DFT results

| formula | case | functional | remark | result |
|---|---|---|---|---|
| amorphous In-Zn oxide (In:Zn = 1:2) | Zn atom (with a share of the trapped electrons; neighbours O at 1.97, 2.01 and 2.43 Å; nearest metal Zn at 2.43 Å; 1.48 Å from the defect) at an O vacancy (charge 0; the missing O was bonded to 1 In and 3 Zn; nearest metals Zn at 1.5 Å, Zn at 1.7 Å, Zn at 1.8 Å, In at 2.8 Å and In at 2.9 Å) | r²SCAN | such values missed their lab check; a learned potential made the glass | nuclear quadrupole coupling constant C_Q of ⁶⁷Zn 30.7 MHz; electric field gradient asymmetry parameter 0.68 |
| indium zinc oxide (amorphous, 1 In per 3 Zn) | Zn atom (bonded to 4 O; 3.51 Å from the defect) at an O vacancy (charge +2; the missing O was bonded to 4 Zn; nearest metals Zn at 2.2 Å, Zn at 2.4 Å, Zn at 2.5 Å, Zn at 2.8 Å and Zn at 3.5 Å) | HSE06 on r²SCAN geometries | such values missed their lab check; a learned potential made the glass | nuclear quadrupole coupling constant C_Q of ⁶⁷Zn -15.9 MHz |
| gallium zinc oxide (amorphous, 1 Ga per 5 Zn) | Zn atom (bonded to 4 O; 3.85 Å from the defect) at an O vacancy holding one H (charge +1; as H on metal; the missing O was bonded to 1 Ga and 2 Zn; nearest metals Ga at 1.7 Å, Zn at 1.9 Å, Zn at 2.1 Å, Ga at 3.2 Å and Zn at 3.2 Å) | LAK on r²SCAN geometries | such values missed their lab check; a learned potential made the glass | nuclear quadrupole coupling constant C_Q of ⁶⁷Zn 25.7 MHz |
| gallium zinc oxide (amorphous, 1 Ga per 2 Zn) | Zn atom (bonded to 4 O; 3.48 Å from the defect) at an O vacancy (charge +2; the missing O was bonded to 2 Ga and 2 Zn; nearest metals Zn at 2.1 Å, Ga at 2.2 Å, Ga at 2.5 Å, Zn at 2.6 Å and Zn at 3.1 Å) | r²SCAN | such values missed their lab check; a learned potential made the glass; includes a lasting rearrangement of the glass | nuclear quadrupole coupling constant C_Q of ⁶⁷Zn 32.1 MHz; electric field gradient asymmetry parameter 0.41 |